Ta5Ni [P63/mmc]; DFT (PBEsol); density of states N(E) averaged over approximately E_F ± 0.4 eV: 0.916 states/eV per atom
Ga2Sb2Se3Te3 [P2/m, no. 10]; vdW-DF3-opt1; computed E_g: 0.0 eV
Mg3Pt2Sn4 intermetallic [C2/m, no. 12]; r2SCAN meta-GGA; V/N: 21 A^3/atom
Ag4S6SeTeTl4 [P1, no. 1], +3.6% [001] uniaxial strain, lateral dimensions fixed; HSE06 hybrid DFT; computed E_g: 0.2 eV
HgLaSSb [R-3m, no. 166], (0001) biaxial strain, ε = -2.4%; DFT (PBEsol); strain-induced change in total energy: 12.99 meV atom⁻¹; ⟨σ_∥⟩ (tension positive): -3.112 GPa
ordered MoS0.5Se1.5 [Pm, no. 6]; r²SCAN+rVV10; lattice parameter a: 5.926 Å; cell length b: 3.259 Å; c: 6.410 Å; density: 6.181 g/cm3; average nearest-neighbor distance: 2.478 Å
Ga2Al4As5P [P3m1]; DFT (PBEsol); V/N: 22 A^3/atom
HgZnSeTe [P-4m2]; HSE06 hybrid DFT; computed E_g: 0.7 eV